compound	space group	system	theory	result	experimental value
orthorhombic ZnSiN$_{2}$	-	-	DFT (r2SCAN)	lattice thermal conductivity along the most conductive direction at 300 K (BTE, r2SCAN) 60.24 W m-1 K-1	-
wurtzite GaP	P63mc	temperature: 300	DFT (r2SCAN)	lattice thermal conductivity along the most conductive direction at 300 K (BTE, r2SCAN) 111.47 W m-1 K-1; lattice contribution to the thermal conductivity at 300 K (directional average, single isotope per element, r2SCAN + BTE) 120.00 W m-1 K-1; four-phonon scattering fraction for heat-carrying modes at 300 K from the Boltzmann transport equation with r2SCAN 18.8 %; phonon mean free path at which the normalized cumulative κ$_{L}$ reaches 0.5 (BTE with r2SCAN, T = 300 K) 1090.1 nm; lattice thermal conductivity along the a axis at 300 K from the Boltzmann transport equation with r2SCAN 111.47 W m-1 K-1; component of the lattice thermal conductivity tensor along b at 300 K (DFT-r2SCAN, BTE) 111.47 W m-1 K-1	GaP (cubic, F-43m): thermal conductivity = 75.2 W/(m K) (298 K)
silver scandium telluride AgScTe$_{2}$	R3m	temperature: 300	DFT (r2SCAN)	lattice thermal conductivity along the most conductive direction at 300 K (BTE, r2SCAN) 1.59 W m-1 K-1; lattice contribution to the thermal conductivity at 300 K (directional average, single isotope per element, r2SCAN + BTE) 1.40 W m-1 K-1; four-phonon scattering fraction for heat-carrying modes at 300 K from the Boltzmann transport equation with r2SCAN 18.5 %; phonon mean free path at which the normalized cumulative κ$_{L}$ reaches 0.5 (BTE with r2SCAN, T = 300 K) 49.5 nm; lattice thermal conductivity along the a axis at 300 K from the Boltzmann transport equation with r2SCAN 1.59 W m-1 K-1; component of the lattice thermal conductivity tensor along b at 300 K (DFT-r2SCAN, BTE) 1.59 W m-1 K-1	-
AgAuAs2Te2	Cc	temperature: 300	r2SCAN+rVV10	lattice thermal conductivity along the most conductive direction at 300 K (BTE, r2SCAN) 2.36 W m-1 K-1; lattice contribution to the thermal conductivity at 300 K (directional average, single isotope per element, r2SCAN + BTE) 1.84 W m-1 K-1; four-phonon scattering fraction for heat-carrying modes at 300 K from the Boltzmann transport equation with r2SCAN 13.9 %; phonon mean free path at which the normalized cumulative κ$_{L}$ reaches 0.5 (BTE with r2SCAN, T = 300 K) 39.0 nm; lattice thermal conductivity along the a axis at 300 K from the Boltzmann transport equation with r2SCAN 2.36 W m-1 K-1; component of the lattice thermal conductivity tensor along b at 300 K (DFT-r2SCAN, BTE) 1.21 W m-1 K-1	-
IrBO$_{3}$	P6$_{3}$22	-	DFT (r2SCAN)	lattice thermal conductivity along the most conductive direction at 300 K (BTE, r2SCAN) 54.39 W m-1 K-1	-
Cs2PbSi	I41/a	temperature: 300	DFT (r2SCAN)	lattice thermal conductivity along the most conductive direction at 300 K (BTE, r2SCAN) 0.23 W m-1 K-1; lattice contribution to the thermal conductivity at 300 K (directional average, single isotope per element, r2SCAN + BTE) 0.22 W m-1 K-1; four-phonon scattering fraction for heat-carrying modes at 300 K from the Boltzmann transport equation with r2SCAN 8.8 %; phonon mean free path at which the normalized cumulative κ$_{L}$ reaches 0.5 (BTE with r2SCAN, T = 300 K) 17.4 nm; lattice thermal conductivity along the a axis at 300 K from the Boltzmann transport equation with r2SCAN 0.23 W m-1 K-1; component of the lattice thermal conductivity tensor along b at 300 K (DFT-r2SCAN, BTE) 0.23 W m-1 K-1	-
cesium indium antimonide CsInSb$_{4}$	C2	temperature: 300	r2SCAN+rVV10	lattice thermal conductivity along the most conductive direction at 300 K (BTE, r2SCAN) 1.28 W m-1 K-1; lattice contribution to the thermal conductivity at 300 K (directional average, single isotope per element, r2SCAN + BTE) 0.84 W m-1 K-1; four-phonon scattering fraction for heat-carrying modes at 300 K from the Boltzmann transport equation with r2SCAN 11.9 %; phonon mean free path at which the normalized cumulative κ$_{L}$ reaches 0.5 (BTE with r2SCAN, T = 300 K) 16.9 nm; lattice thermal conductivity along the a axis at 300 K from the Boltzmann transport equation with r2SCAN 1.28 W m-1 K-1; component of the lattice thermal conductivity tensor along b at 300 K (DFT-r2SCAN, BTE) 0.83 W m-1 K-1	-
MgSi$_{8}$C$_{8}$	R$\bar{3}$m	temperature: 300	DFT (r2SCAN)	lattice thermal conductivity along the most conductive direction at 300 K (BTE, r2SCAN) 137.25 W m-1 K-1; lattice contribution to the thermal conductivity at 300 K (directional average, single isotope per element, r2SCAN + BTE) 124.52 W m-1 K-1; four-phonon scattering fraction for heat-carrying modes at 300 K from the Boltzmann transport equation with r2SCAN 6.0 %; phonon mean free path at which the normalized cumulative κ$_{L}$ reaches 0.5 (BTE with r2SCAN, T = 300 K) 89.5 nm; lattice thermal conductivity along the a axis at 300 K from the Boltzmann transport equation with r2SCAN 137.25 W m-1 K-1; component of the lattice thermal conductivity tensor along b at 300 K (DFT-r2SCAN, BTE) 137.25 W m-1 K-1	-
tungsten iron germanide WFeGe	F$\bar{4}$3m	temperature: 300	DFT (r2SCAN)	lattice thermal conductivity along the most conductive direction at 300 K (BTE, r2SCAN) 33.81 W m-1 K-1; lattice contribution to the thermal conductivity at 300 K (directional average, single isotope per element, r2SCAN + BTE) 35.43 W m-1 K-1; four-phonon scattering fraction for heat-carrying modes at 300 K from the Boltzmann transport equation with r2SCAN 2.0 %; phonon mean free path at which the normalized cumulative κ$_{L}$ reaches 0.5 (BTE with r2SCAN, T = 300 K) 114.9 nm; lattice thermal conductivity along the a axis at 300 K from the Boltzmann transport equation with r2SCAN 33.81 W m-1 K-1; component of the lattice thermal conductivity tensor along b at 300 K (DFT-r2SCAN, BTE) 33.81 W m-1 K-1	-
In6MoO12	R-3	temperature: 300	DFT (r2SCAN)	lattice thermal conductivity along the most conductive direction at 300 K (BTE, r2SCAN) 2.38 W m-1 K-1; four-phonon scattering fraction for heat-carrying modes at 300 K from the Boltzmann transport equation with r2SCAN 12.0 %; phonon mean free path at which the normalized cumulative κ$_{L}$ reaches 0.5 (BTE with r2SCAN, T = 300 K) 9.9 nm; lattice thermal conductivity along the a axis at 300 K from the Boltzmann transport equation with r2SCAN 1.97 W m-1 K-1; component of the lattice thermal conductivity tensor along b at 300 K (DFT-r2SCAN, BTE) 1.97 W m-1 K-1; κ$_{L}$,c(300 K) from DFT (r2SCAN) + phonon BTE 2.38 W m-1 K-1	-
aluminum antimonide AlSb	Pbam	temperature: 300	r2SCAN+rVV10	lattice thermal conductivity along the most conductive direction at 300 K (BTE, r2SCAN) 24.80 W m-1 K-1; lattice contribution to the thermal conductivity at 300 K (directional average, single isotope per element, r2SCAN + BTE) 18.93 W m-1 K-1; four-phonon scattering fraction for heat-carrying modes at 300 K from the Boltzmann transport equation with r2SCAN 15.1 %; phonon mean free path at which the normalized cumulative κ$_{L}$ reaches 0.5 (BTE with r2SCAN, T = 300 K) 127.8 nm; lattice thermal conductivity along the a axis at 300 K from the Boltzmann transport equation with r2SCAN 15.47 W m-1 K-1; component of the lattice thermal conductivity tensor along b at 300 K (DFT-r2SCAN, BTE) 15.30 W m-1 K-1	AlSb (F-43m): thermal conductivity = 60 W/(m K) (298 K, undoped)
AuScO2	R-3m	temperature: 300	DFT (r2SCAN)	lattice thermal conductivity along the most conductive direction at 300 K (BTE, r2SCAN) 21.85 W m-1 K-1; lattice contribution to the thermal conductivity at 300 K (directional average, single isotope per element, r2SCAN + BTE) 17.58 W m-1 K-1; four-phonon scattering fraction for heat-carrying modes at 300 K from the Boltzmann transport equation with r2SCAN 13.4 %; phonon mean free path at which the normalized cumulative κ$_{L}$ reaches 0.5 (BTE with r2SCAN, T = 300 K) 43.0 nm; lattice thermal conductivity along the a axis at 300 K from the Boltzmann transport equation with r2SCAN 15.43 W m-1 K-1; component of the lattice thermal conductivity tensor along b at 300 K (DFT-r2SCAN, BTE) 15.43 W m-1 K-1	-
Zn4Se3S	P-43m	-	DFT (r2SCAN)	lattice thermal conductivity along the most conductive direction at 300 K (BTE, r2SCAN) 16.89 W m-1 K-1	-
LuHfPO$_{2}$	P3m1	temperature: 300	r2SCAN+rVV10	lattice thermal conductivity along the most conductive direction at 300 K (BTE, r2SCAN) 12.32 W m-1 K-1; lattice contribution to the thermal conductivity at 300 K (directional average, single isotope per element, r2SCAN + BTE) 12.11 W m-1 K-1; four-phonon scattering fraction for heat-carrying modes at 300 K from the Boltzmann transport equation with r2SCAN 4.0 %; phonon mean free path at which the normalized cumulative κ$_{L}$ reaches 0.5 (BTE with r2SCAN, T = 300 K) 57.0 nm; lattice thermal conductivity along the a axis at 300 K from the Boltzmann transport equation with r2SCAN 12.32 W m-1 K-1; component of the lattice thermal conductivity tensor along b at 300 K (DFT-r2SCAN, BTE) 12.32 W m-1 K-1	-
CdAsP	I2$_{1}$2$_{1}$2$_{1}$	temperature: 300	DFT (r2SCAN)	lattice thermal conductivity along the most conductive direction at 300 K (BTE, r2SCAN) 5.58 W m-1 K-1; lattice contribution to the thermal conductivity at 300 K (directional average, single isotope per element, r2SCAN + BTE) 4.26 W m-1 K-1; four-phonon scattering fraction for heat-carrying modes at 300 K from the Boltzmann transport equation with r2SCAN 7.6 %; phonon mean free path at which the normalized cumulative κ$_{L}$ reaches 0.5 (BTE with r2SCAN, T = 300 K) 71.0 nm; lattice thermal conductivity along the a axis at 300 K from the Boltzmann transport equation with r2SCAN 3.14 W m-1 K-1; component of the lattice thermal conductivity tensor along b at 300 K (DFT-r2SCAN, BTE) 3.94 W m-1 K-1	-
Sb$_{2}$Te$_{3}$	P6$_{3}$mc	temperature: 300	r2SCAN+rVV10	lattice thermal conductivity along the most conductive direction at 300 K (BTE, r2SCAN) 1.92 W m-1 K-1; lattice contribution to the thermal conductivity at 300 K (directional average, single isotope per element, r2SCAN + BTE) 1.45 W m-1 K-1; four-phonon scattering fraction for heat-carrying modes at 300 K from the Boltzmann transport equation with r2SCAN 9.0 %; phonon mean free path at which the normalized cumulative κ$_{L}$ reaches 0.5 (BTE with r2SCAN, T = 300 K) 16.9 nm; lattice thermal conductivity along the a axis at 300 K from the Boltzmann transport equation with r2SCAN 1.92 W m-1 K-1; component of the lattice thermal conductivity tensor along b at 300 K (DFT-r2SCAN, BTE) 1.92 W m-1 K-1	Sb2Te3 (R-3m): thermal conductivity = 4 W/(m K) (in the basal plane, bulk, approximate)
Cu$_{2}$BeGeTe$_{4}$	I$\bar{4}$	-	r2SCAN+rVV10	lattice thermal conductivity along the most conductive direction at 300 K (BTE, r2SCAN) 12.92 W m-1 K-1	-
palladium tin oxide Pd$_{3}$SnO$_{8}$	Pm	temperature: 300	DFT (r2SCAN)	lattice thermal conductivity along the most conductive direction at 300 K (BTE, r2SCAN) 104.62 W m-1 K-1; lattice contribution to the thermal conductivity at 300 K (directional average, single isotope per element, r2SCAN + BTE) 51.66 W m-1 K-1; four-phonon scattering fraction for heat-carrying modes at 300 K from the Boltzmann transport equation with r2SCAN 4.3 %; phonon mean free path at which the normalized cumulative κ$_{L}$ reaches 0.5 (BTE with r2SCAN, T = 300 K) 99.0 nm; lattice thermal conductivity along the a axis at 300 K from the Boltzmann transport equation with r2SCAN 7.34 W m-1 K-1; component of the lattice thermal conductivity tensor along b at 300 K (DFT-r2SCAN, BTE) 104.62 W m-1 K-1	-
HfSnO4	Cmmm	temperature: 300, grain: 20	DFT (r2SCAN)	lattice thermal conductivity along the most conductive direction at 300 K (BTE, r2SCAN) 46.49 W m-1 K-1; lattice contribution to the thermal conductivity at 300 K (directional average, single isotope per element, r2SCAN + BTE) 33.52 W m-1 K-1; four-phonon scattering fraction for heat-carrying modes at 300 K from the Boltzmann transport equation with r2SCAN 3.7 %; phonon mean free path at which the normalized cumulative κ$_{L}$ reaches 0.5 (BTE with r2SCAN, T = 300 K) 75.0 nm; lattice thermal conductivity along the a axis at 300 K from the Boltzmann transport equation with r2SCAN 25.27 W m-1 K-1; component of the lattice thermal conductivity tensor along b at 300 K (DFT-r2SCAN, BTE) 26.92 W m-1 K-1	-
ordered Ge$_{0.75}$Si$_{0.25}$O$_{2}$	P3$_{2}$	-	DFT (r2SCAN)	lattice thermal conductivity along the most conductive direction at 300 K (BTE, r2SCAN) 7.67 W m-1 K-1	-
calcium zinc antimonide Ca$_{3}$Zn$_{3}$Sb$_{4}$	I$\bar{4}$3d	temperature: 300	DFT (r2SCAN)	lattice thermal conductivity along the most conductive direction at 300 K (BTE, r2SCAN) 0.79 W m-1 K-1; four-phonon scattering fraction for heat-carrying modes at 300 K from the Boltzmann transport equation with r2SCAN 14.0 %; phonon mean free path at which the normalized cumulative κ$_{L}$ reaches 0.5 (BTE with r2SCAN, T = 300 K) 7.4 nm; lattice thermal conductivity along the a axis at 300 K from the Boltzmann transport equation with r2SCAN 0.79 W m-1 K-1; component of the lattice thermal conductivity tensor along b at 300 K (DFT-r2SCAN, BTE) 0.79 W m-1 K-1; κ$_{L}$,c(300 K) from DFT (r2SCAN) + phonon BTE 0.79 W m-1 K-1	-
Al$_{4}$SnGeSb$_{4}$	R3m	temperature: 300	r2SCAN+rVV10	lattice thermal conductivity along the most conductive direction at 300 K (BTE, r2SCAN) 38.24 W m-1 K-1; lattice contribution to the thermal conductivity at 300 K (directional average, single isotope per element, r2SCAN + BTE) 35.66 W m-1 K-1; four-phonon scattering fraction for heat-carrying modes at 300 K from the Boltzmann transport equation with r2SCAN 18.5 %; phonon mean free path at which the normalized cumulative κ$_{L}$ reaches 0.5 (BTE with r2SCAN, T = 300 K) 482.0 nm; lattice thermal conductivity along the a axis at 300 K from the Boltzmann transport equation with r2SCAN 38.24 W m-1 K-1; component of the lattice thermal conductivity tensor along b at 300 K (DFT-r2SCAN, BTE) 38.24 W m-1 K-1	-
zirconium chloride ZrCl$_{2}$	P6$_{3}$/mmc	temperature: 300	r2SCAN+D4	lattice thermal conductivity along the most conductive direction at 300 K (BTE, r2SCAN) 37.44 W m-1 K-1; lattice contribution to the thermal conductivity at 300 K (directional average, single isotope per element, r2SCAN + BTE) 27.73 W m-1 K-1; four-phonon scattering fraction for heat-carrying modes at 300 K from the Boltzmann transport equation with r2SCAN 4.5 %; phonon mean free path at which the normalized cumulative κ$_{L}$ reaches 0.5 (BTE with r2SCAN, T = 300 K) 70.8 nm; lattice thermal conductivity along the a axis at 300 K from the Boltzmann transport equation with r2SCAN 37.44 W m-1 K-1; component of the lattice thermal conductivity tensor along b at 300 K (DFT-r2SCAN, BTE) 37.44 W m-1 K-1	-
Na$_{2}$LiTaNb$_{2}$O$_{6}$	P3m1	temperature: 300	DFT (r2SCAN)	lattice thermal conductivity along the most conductive direction at 300 K (BTE, r2SCAN) 32.39 W m-1 K-1; lattice contribution to the thermal conductivity at 300 K (directional average, single isotope per element, r2SCAN + BTE) 22.68 W m-1 K-1; four-phonon scattering fraction for heat-carrying modes at 300 K from the Boltzmann transport equation with r2SCAN 8.1 %; phonon mean free path at which the normalized cumulative κ$_{L}$ reaches 0.5 (BTE with r2SCAN, T = 300 K) 43.8 nm; lattice thermal conductivity along the a axis at 300 K from the Boltzmann transport equation with r2SCAN 32.39 W m-1 K-1; component of the lattice thermal conductivity tensor along b at 300 K (DFT-r2SCAN, BTE) 32.39 W m-1 K-1	-
ordered InAs$_{0.5}$P$_{0.5}$	I$\bar{4}$2d	temperature: 300	r2SCAN+rVV10	lattice thermal conductivity along the most conductive direction at 300 K (BTE, r2SCAN) 35.47 W m-1 K-1; lattice contribution to the thermal conductivity at 300 K (directional average, single isotope per element, r2SCAN + BTE) 35.20 W m-1 K-1; four-phonon scattering fraction for heat-carrying modes at 300 K from the Boltzmann transport equation with r2SCAN 33.0 %; phonon mean free path at which the normalized cumulative κ$_{L}$ reaches 0.5 (BTE with r2SCAN, T = 300 K) 890.0 nm; lattice thermal conductivity along the a axis at 300 K from the Boltzmann transport equation with r2SCAN 35.47 W m-1 K-1; component of the lattice thermal conductivity tensor along b at 300 K (DFT-r2SCAN, BTE) 35.47 W m-1 K-1	-
beryllium tungsten nitride Be$_{3}$WN$_{4}$	Pmn2$_{1}$	temperature: 300	DFT (r2SCAN)	lattice thermal conductivity along the most conductive direction at 300 K (BTE, r2SCAN) 31.66 W m-1 K-1; lattice contribution to the thermal conductivity at 300 K (directional average, single isotope per element, r2SCAN + BTE) 30.20 W m-1 K-1; four-phonon scattering fraction for heat-carrying modes at 300 K from the Boltzmann transport equation with r2SCAN 2.7 %; phonon mean free path at which the normalized cumulative κ$_{L}$ reaches 0.5 (BTE with r2SCAN, T = 300 K) 119.5 nm; lattice thermal conductivity along the a axis at 300 K from the Boltzmann transport equation with r2SCAN 31.66 W m-1 K-1; component of the lattice thermal conductivity tensor along b at 300 K (DFT-r2SCAN, BTE) 26.12 W m-1 K-1	-
Be$_{3}$GeP$_{2}$Te$_{2}$	P$\bar{4}$m2	temperature: 300	r2SCAN+rVV10	lattice thermal conductivity along the most conductive direction at 300 K (BTE, r2SCAN) 63.10 W m-1 K-1; lattice contribution to the thermal conductivity at 300 K (directional average, single isotope per element, r2SCAN + BTE) 74.01 W m-1 K-1; four-phonon scattering fraction for heat-carrying modes at 300 K from the Boltzmann transport equation with r2SCAN 7.0 %; phonon mean free path at which the normalized cumulative κ$_{L}$ reaches 0.5 (BTE with r2SCAN, T = 300 K) 155.6 nm; lattice thermal conductivity along the a axis at 300 K from the Boltzmann transport equation with r2SCAN 63.10 W m-1 K-1; component of the lattice thermal conductivity tensor along b at 300 K (DFT-r2SCAN, BTE) 63.10 W m-1 K-1	-
cesium gallium phosphide CsGaP$_{2}$	P2$_{1}$/c	-	DFT (r2SCAN)	lattice thermal conductivity along the most conductive direction at 300 K (BTE, r2SCAN) 2.61 W m-1 K-1	-
indium gallium selenide InGa$_{2}$Se$_{4}$	Cc	-	r2SCAN+rVV10	lattice thermal conductivity along the most conductive direction at 300 K (BTE, r2SCAN) 1.26 W m-1 K-1	-
zinc-blende MgSe	F-43m	temperature: 300	r2SCAN+rVV10	lattice thermal conductivity along the most conductive direction at 300 K (BTE, r2SCAN) 25.37 W m-1 K-1; lattice contribution to the thermal conductivity at 300 K (directional average, single isotope per element, r2SCAN + BTE) 27.91 W m-1 K-1; four-phonon scattering fraction for heat-carrying modes at 300 K from the Boltzmann transport equation with r2SCAN 16.4 %; phonon mean free path at which the normalized cumulative κ$_{L}$ reaches 0.5 (BTE with r2SCAN, T = 300 K) 84.1 nm; lattice thermal conductivity along the a axis at 300 K from the Boltzmann transport equation with r2SCAN 25.37 W m-1 K-1; component of the lattice thermal conductivity tensor along b at 300 K (DFT-r2SCAN, BTE) 25.37 W m-1 K-1	-
ZnGa$_{2}$GeN$_{4}$	I$\bar{4}$2m	temperature: 300	DFT (r2SCAN)	lattice thermal conductivity along the most conductive direction at 300 K (BTE, r2SCAN) 88.56 W m-1 K-1; lattice contribution to the thermal conductivity at 300 K (directional average, single isotope per element, r2SCAN + BTE) 95.30 W m-1 K-1; four-phonon scattering fraction for heat-carrying modes at 300 K from the Boltzmann transport equation with r2SCAN 3.4 %; phonon mean free path at which the normalized cumulative κ$_{L}$ reaches 0.5 (BTE with r2SCAN, T = 300 K) 330.4 nm; lattice thermal conductivity along the a axis at 300 K from the Boltzmann transport equation with r2SCAN 84.66 W m-1 K-1; component of the lattice thermal conductivity tensor along b at 300 K (DFT-r2SCAN, BTE) 84.66 W m-1 K-1	-
Mg2B2O5	P-1	temperature: 300	DFT (r2SCAN)	lattice thermal conductivity along the most conductive direction at 300 K (BTE, r2SCAN) 13.17 W m-1 K-1; lattice contribution to the thermal conductivity at 300 K (directional average, single isotope per element, r2SCAN + BTE) 11.13 W m-1 K-1; four-phonon scattering fraction for heat-carrying modes at 300 K from the Boltzmann transport equation with r2SCAN 9.0 %; phonon mean free path at which the normalized cumulative κ$_{L}$ reaches 0.5 (BTE with r2SCAN, T = 300 K) 32.7 nm; lattice thermal conductivity along the a axis at 300 K from the Boltzmann transport equation with r2SCAN 12.14 W m-1 K-1; component of the lattice thermal conductivity tensor along b at 300 K (DFT-r2SCAN, BTE) 10.63 W m-1 K-1	-